Calculated properties

formula; space group; system; functional; remark; result
(010) YRhGa surface; Pnma, no. 62; thickness t = 8.5 Å; LDA; -; electron work function 3.62 eV
Mo3Se4Te2; Cm; -; vdW-DF2; -; mean atomic volume 25.4 Å³ per atom
(010) NbV2C surface; Cmcm, no. 63; thickness t = 4.4 Å; r²SCAN; -; E_surf 2.98 J/m^2
InSbTe2; P21/m, no. 11; nanosheet, 1L nanosheet; r²SCAN+rVV10; doubtful; electron work function 4.01 eV